DFT results

* orthorhombic Ba$_{5}$SeS$_{4}$ in Immm, orthorhombic, n-type conduction: HSE06 + spin-orbit coupling maximum S²σ/τ at room temperature 9.7 ×10¹⁰ W/(m K² s), maximum S²σ/τ at 600 K 28 ×10¹⁰ W/(m K² s), maximum S²σ/τ at 900 K 52 ×10¹⁰ W/(m K² s)